First-principles data

[DFT (PBEsol)] cubic Re₃Si (Fm-3m): density of states within about 0.2 eV of the Fermi energy = 0.790 states/eV per atom, avg. Fermi velocity v_F = 4.014 10⁵ m/s, isotropic shear modulus μ (Hill approximation) = 51.38 GPa, Young's modulus (Voigt–Reuss–Hill average) = 146.7 GPa, elastic stiffness constant C11 = 394.2 GPa, elastic stiffness constant C12 = 305.2 GPa